Simulation summary

| compound | symmetry | system | functional | remark | workfunction [eV] |
|---|---|---|---|---|---|
| rhombohedral Mg$_{2}$NiZnSn$_{2}$(11$\bar{2}$0) | R3m | 8.7-Å-thick slab | LDA | - | 3.96 |
| orthorhombic RuNiSi$_{2}$(010) | Pmn2$_{1}$ | 10.9-Å-thick slab | PBE | - | 4.62 |
| orthorhombic RhCuF$_{8}$(100) | Imm2 | 6.2-Å-thick slab | PBEsol | - | 8.39 |
| LaCuGe | P63/mmc | (11-20) surface, 6.4 Å film | PBE | - | 3.25 |
| trigonal AuCuSn$_{2}$(11$\bar{2}$0) | P$\bar{3}$m1 | 6.3-Å-thick slab | PBEsol | - | 4.45 |
| MgZn$_{2}$O$_{3}$ | - | (010) slab, around 15 Å thick, {110} surface in the parent cubic setting, substitutional Cu on the outermost Zn sites | r2SCAN | - | 5.64 |
| GeYSbTe4 | - | sheet | rVV10 | doubtful | 3.78 |
| TaRu3 | Pm-3m | (111) surface, 4.5 Å film | PBEsol | - | 4.83 |
| trigonal Fe$_{3}$SSe$_{2}$ | P3m1 | nanosheet, 1-layer slab | PBE+D3(BJ) | doubtful | 4.64 |
| TiMo | - | (001) slab, ~10 Å thick ({211} of the parent cubic lattice) | PBE | - | 3.44 |
| B19 Mg$_{0.5}$Cd$_{0.5}$(110) | - | 4.1-Å-thick slab | PBE | - | 3.61 |
| rhombohedral Sr$_{2}$N(11$\bar{2}$0) | R$\bar{3}$m | 3.8-Å-thick slab | PBEsol | - | 1.86 |
| Sn$_{3}$S$_{5}$Se | - | I substitutional on S (site 1 of 2) in a sheet, 20% I-doped | PBEsol | doubtful | 4.65 |
| W4SeTe7 | Pm | sheet, 1 layer | optB86b-vdW | - | 4.49 |
| hexagonal TaVN$_{2}$(11$\bar{2}$0) | P$\bar{6}$m2 | 4.3-Å-thick slab | PBE | - | 3.94 |
| Pt$_{2}$Ni$_{3}$ | - | (100) slab, around 8 Å thick, {211} surface in the parent cubic setting, substitutional Mn on the outermost Pt sites | PBE | - | 4.29 |